According to PET-OMat-S (machine-learned potential), monoclinic Al₃As₂Ga₅P₆ in Cm, no. 8 has a mean atomic volume of 21.5 Å³ per atom.
At the HSE06 level, orthorhombic indium gold bismuth antimonide In₂Au₄BiSb in Amm2, no. 38 (+1.6% uniaxial strain along [010]) shows a calculated E_g of 0.00 eV.